{"formula": "S in place of one Si atom in the top plane of the Si-terminated C54-TiSi2(111) surface", "case": "axes a < b < c", "xc": "r2SCAN+rVV10 on rescaled rev-vdW-DF2 geometries", "remark": "the same calculation in rev-vdW-DF2 missed its lab check on pure metals; the clean surface is partly reconstructed", "formation energy of substitutional S on the Si site relative to H2S(g) − H2(g) and Si(s) [eV]": -1.33, "E_seg (vs. equivalent site 4.4 Å deep, negative when this site is preferred) [eV]": -1.41}
{"formula": "amorphous In-Ga-Zn oxide (In:Ga:Zn = 1:2:1)", "case": "Ga atom (bonded to 4 O; 3.80 Å from the defect) at interstitial H (charge -1; as a hydroxyl; nearest metals Ga at 2.4 Å, In at 2.5 Å, Ga at 3.0 Å, In at 3.3 Å and Ga at 3.3 Å)", "xc": "DFT-r2SCAN", "remark": "not checked against measurements; a learned potential made the glass; metals trap two of the electrons, and in HSE06 such forms are almost never as stable as charge +1; includes a lasting rearrangement of the glass; without the cell's charged background, about 0.2 eV higher per unit of positive charge; with the core hole its sign may differ", "Ga 1s BE shift (initial state only) vs. mean Ga BE of the defect-free film [eV]": 0.01, "Ga 1s binding energy shift without final-state effects, relative to the same atom in the absence of the defect [eV]": -0.04}
{"formula": "bare TiN(100)", "case": "reaction MoOCl4 → MoOCl3* + Cl* at a full inhibitor layer of butanal (bound by butanal → C4H7O* + ½ H2; 5.6 per nm²), less one molecule per cell,, 1.78 nm² cell, gas at 10 Pa", "xc": "transition-state theory on rev-vdW-DF2//r2SCAN+rVV10", "remark": "not checked against measurements; from a constrained structure, not a true saddle; with estimated vibrations", "log10 of the fraction of impinging molecules that react at 400 °C": -1.4}
{"formula": "gas-phase reaction [Mg(OEt)2]2 → 2 Mg(OEt)2", "xc": "CCSD(T)//PBE0-D3(BJ)", "remark": "not checked against measurements", "dissociation enthalpy ΔH at 298 K [kJ/mol]": 288.1}